* SrCuCoF$_{6}$ [C2]: r2SCAN+U (remark: has imaginary modes) most imaginary phonon frequency -26 cm-1, highest phonon frequency 514 cm-1, highest longitudinal phonon frequency at gamma 514 cm-1
* strontium zinc oxide [I$\bar{4}$2d]: r²SCAN (remark: has imaginary modes) most imaginary phonon frequency -88 cm-1, highest phonon frequency 584 cm-1, highest longitudinal phonon frequency at gamma 584 cm-1
* K3HoV2O8 [P-3m1]: r²SCAN (remark: has imaginary modes) most imaginary phonon frequency -50 cm-1, highest phonon frequency 1011 cm-1, highest longitudinal phonon frequency at gamma 1011 cm-1
* Ca$_{2}$Te$_{2}$O$_{7}$ [Cm]: r²SCAN (remark: has imaginary modes) most imaginary phonon frequency -23 cm-1, highest phonon frequency 822 cm-1, highest longitudinal phonon frequency at gamma 821 cm-1
* scandium niobate [Cmmm]: r²SCAN (remark: has imaginary modes) most imaginary phonon frequency -131 cm-1, highest phonon frequency 845 cm-1, highest longitudinal phonon frequency at gamma 841 cm-1
* Cs$_{3}$KTc$_{2}$O$_{8}$ [C2/m]: r²SCAN (remark: has imaginary modes) most imaginary phonon frequency -231 cm-1
* Zr$_{2}$S$_{3}$ [C2/m]: r²SCAN (remark: has imaginary modes) most imaginary phonon frequency -72 cm-1, highest phonon frequency 380 cm-1
* lead selenide [Cmcm]: r2SCAN+rVV10 (remark: has imaginary modes) most imaginary phonon frequency -11 cm-1, highest phonon frequency 172 cm-1, highest longitudinal phonon frequency at gamma 170 cm-1; vs experiment: PbSe (phase not stated): zone-centre LO phonon 16.5 meV (4.2 K, tunnel diode conductance)